{"formula": "Rh8Al", "sg": "I4/mmm", "case": "(110) surface, 22.7 Å film", "xc": "r2SCAN", "E_vac − E_F [eV]": 5.0}